Calculated properties

compound & symmetry & theory & result \\
\hline
orthorhombic Ti$_{2}$Zr$_{2}$Mg$_{3}$ & Cmmm, No. 65 & r2SCAN & Im ε$_{inter}$ at ħω = 3 eV 12; Im ε$_{inter}$ at ħω = 5 eV 3.7 \\
tetragonal MnAgOTe & P4/nmm, No. 129 & r2SCAN & Im ε$_{inter}$ at ħω = 0.5 eV 22; Im ε$_{inter}$ at ħω = 0.75 eV 3.9; Im ε$_{inter}$ at ħω = 1 eV 1.7; Im ε$_{inter}$ at ħω = 1.25 eV 1.1; Im ε$_{inter}$ at ħω = 1.5 eV 0.55; Im ε$_{inter}$ at ħω = 2 eV 0.80 \\
hexagonal SnNaSb & P6$_{3}$mc, No. 186 & r2SCAN+rVV10 & Im ε$_{inter}$ at ħω = 3 eV 21; Im ε$_{inter}$ at ħω = 5 eV 9.1 \\
MgCu2Ga & Fm-3m & r2SCAN & Im ε$_{inter}$ at ħω = 0.5 eV 34; Im ε$_{inter}$ at ħω = 0.75 eV 14; Im ε$_{inter}$ at ħω = 1 eV 3.3; Im ε$_{inter}$ at ħω = 1.25 eV 1.9; Im ε$_{inter}$ at ħω = 1.5 eV 3.1; Im ε$_{inter}$ at ħω = 2 eV 17 \\
monoclinic AuPdRhLa$_{2}$ & P2$_{1}$/m, No. 11 & r2SCAN & Im ε$_{inter}$ at ħω = 3 eV 14; Im ε$_{inter}$ at ħω = 5 eV 7.0 \\
tetragonal TlCdAg$_{2}$Mg$_{2}$Sc$_{2}$ & P$\bar{4}$m2, No. 115 & r2SCAN & Im ε$_{inter}$ at ħω = 0.5 eV 35; Im ε$_{inter}$ at ħω = 0.75 eV 43; Im ε$_{inter}$ at ħω = 1 eV 40; Im ε$_{inter}$ at ħω = 1.25 eV 27; Im ε$_{inter}$ at ħω = 1.5 eV 16; Im ε$_{inter}$ at ħω = 2 eV 9.7 \\
orthorhombic SnAlSc & Cmcm, No. 63 & r2SCAN & Im ε$_{inter}$ at ħω = 0.5 eV 35; Im ε$_{inter}$ at ħω = 0.75 eV 41; Im ε$_{inter}$ at ħω = 1 eV 34; Im ε$_{inter}$ at ħω = 1.25 eV 34; Im ε$_{inter}$ at ħω = 1.5 eV 30; Im ε$_{inter}$ at ħω = 2 eV 21 \\
orthorhombic InRu$_{5}$Y$_{6}$ & Cmmm, No. 65 & r2SCAN & Im ε$_{inter}$ at ħω = 3 eV 13; Im ε$_{inter}$ at ħω = 5 eV 8.8 \\
cubic ZnPd$_{12}$La$_{4}$ & Im$\bar{3}$m, No. 229 & r2SCAN & Im ε$_{inter}$ at ħω = 3 eV 17; Im ε$_{inter}$ at ħω = 5 eV 9.8 \\
Heusler AlPt$_{2}$Sc & - & r2SCAN & Im ε$_{inter}$ at ħω = 0.5 eV 56; Im ε$_{inter}$ at ħω = 0.75 eV 47; Im ε$_{inter}$ at ħω = 1 eV 56; Im ε$_{inter}$ at ħω = 1.25 eV 19; Im ε$_{inter}$ at ħω = 1.5 eV 8.7; Im ε$_{inter}$ at ħω = 2 eV 3.8 \\
ScHfZr2 & R3m & r2SCAN & Im ε$_{inter}$ at ħω = 0.5 eV 75; Im ε$_{inter}$ at ħω = 0.75 eV 55; Im ε$_{inter}$ at ħω = 1 eV 44; Im ε$_{inter}$ at ħω = 1.25 eV 33; Im ε$_{inter}$ at ħω = 1.5 eV 24; Im ε$_{inter}$ at ħω = 2 eV 20 \\
orthorhombic Pt$_{5}$RhZr$_{2}$ & Pbam, No. 55 & r2SCAN & Im ε$_{inter}$ at ħω = 3 eV 32; Im ε$_{inter}$ at ħω = 5 eV 9.9 \\
tetragonal Ga$_{4}$InPd$_{3}$Sr$_{2}$ & P$\bar{4}$m2, No. 115 & r2SCAN & Im ε$_{inter}$ at ħω = 3 eV 5.5; Im ε$_{inter}$ at ħω = 5 eV 5.1 \\
monoclinic PdCo$_{4}$S$_{8}$ & C2/m, No. 12 & r2SCAN & Im ε$_{inter}$ at ħω = 0.5 eV 49; Im ε$_{inter}$ at ħω = 0.75 eV 31; Im ε$_{inter}$ at ħω = 1 eV 24; Im ε$_{inter}$ at ħω = 1.25 eV 18; Im ε$_{inter}$ at ħω = 1.5 eV 16; Im ε$_{inter}$ at ħω = 2 eV 15 \\
W2Zn9Ga3 & P-3m1 & r2SCAN & Im ε$_{inter}$ at ħω = 3 eV 20; Im ε$_{inter}$ at ħω = 5 eV 15 \\
CuSb2S4 & Fd-3m & r2SCAN & Im ε$_{inter}$ at ħω = 0.5 eV 15; Im ε$_{inter}$ at ħω = 0.75 eV 9.2; Im ε$_{inter}$ at ħω = 1 eV 4.7; Im ε$_{inter}$ at ħω = 1.25 eV 2.9; Im ε$_{inter}$ at ħω = 1.5 eV 2.7; Im ε$_{inter}$ at ħω = 2 eV 5.5 \\
La2Ni3ZnGa4 & P-4m2 & r2SCAN & Im ε$_{inter}$ at ħω = 0.5 eV 78; Im ε$_{inter}$ at ħω = 0.75 eV 47; Im ε$_{inter}$ at ħω = 1 eV 29; Im ε$_{inter}$ at ħω = 1.25 eV 21; Im ε$_{inter}$ at ħω = 1.5 eV 23; Im ε$_{inter}$ at ħω = 2 eV 14 \\
tetragonal Al$_{2}$Ga$_{9}$Zn & P4/mmm, No. 123 & r2SCAN & Im ε$_{inter}$ at ħω = 0.5 eV 180; Im ε$_{inter}$ at ħω = 0.75 eV 74; Im ε$_{inter}$ at ħω = 1 eV 40; Im ε$_{inter}$ at ħω = 1.25 eV 24; Im ε$_{inter}$ at ħω = 1.5 eV 20; Im ε$_{inter}$ at ħω = 2 eV 16 \\
orthorhombic InAg$_{3}$Y$_{2}$ & Fmmm, No. 69 & r2SCAN & Im ε$_{inter}$ at ħω = 0.5 eV 83; Im ε$_{inter}$ at ħω = 0.75 eV 53; Im ε$_{inter}$ at ħω = 1 eV 31; Im ε$_{inter}$ at ħω = 1.25 eV 19; Im ε$_{inter}$ at ħω = 1.5 eV 15; Im ε$_{inter}$ at ħω = 2 eV 12 \\
inverse perovskite TlCa$_{3}$N & - & r2SCAN & Im ε$_{inter}$ at ħω = 0.5 eV 18; Im ε$_{inter}$ at ħω = 0.75 eV 14; Im ε$_{inter}$ at ħω = 1 eV 7.3; Im ε$_{inter}$ at ħω = 1.25 eV 5.3; Im ε$_{inter}$ at ħω = 1.5 eV 4.8; Im ε$_{inter}$ at ħω = 2 eV 5.3 \\
trigonal NiTaAs$_{2}$ & P$\bar{3}$m1, No. 164 & r2SCAN & Im ε$_{inter}$ at ħω = 0.5 eV 20; Im ε$_{inter}$ at ħω = 0.75 eV 17; Im ε$_{inter}$ at ħω = 1 eV 25; Im ε$_{inter}$ at ħω = 1.25 eV 32; Im ε$_{inter}$ at ħω = 1.5 eV 24; Im ε$_{inter}$ at ħω = 2 eV 25 \\
orthorhombic SnPdSrSb & Cmcm, No. 63 & r2SCAN+rVV10 & Im ε$_{inter}$ at ħω = 3 eV 8.3; Im ε$_{inter}$ at ħω = 5 eV 6.4 \\
Sc2Pd3Cu4 & C2/m & r2SCAN & Im ε$_{inter}$ at ħω = 0.5 eV 51; Im ε$_{inter}$ at ħω = 0.75 eV 41; Im ε$_{inter}$ at ħω = 1 eV 29; Im ε$_{inter}$ at ħω = 1.25 eV 20; Im ε$_{inter}$ at ħω = 1.5 eV 15; Im ε$_{inter}$ at ħω = 2 eV 17 \\
tetragonal AgPd$_{5}$Sb & P4/mmm, No. 123 & r2SCAN & Im ε$_{inter}$ at ħω = 0.5 eV 45; Im ε$_{inter}$ at ħω = 0.75 eV 31; Im ε$_{inter}$ at ħω = 1 eV 32; Im ε$_{inter}$ at ħω = 1.25 eV 24; Im ε$_{inter}$ at ħω = 1.5 eV 21; Im ε$_{inter}$ at ħω = 2 eV 16 \\